Simulation summary

| Formula | Space group | Method | Resistivity times mean free path along worst axis [×10⁻¹⁶ Ω m²] |
|---|---|---|---|
| LaAuInGa$_{2}$ | Imm2 | DFT-r2SCAN | 29.1 |
| Ba$_{2}$Ir$_{3}$CuSb$_{4}$ | P$\bar{4}$m2 | DFT-r2SCAN | 36.4 |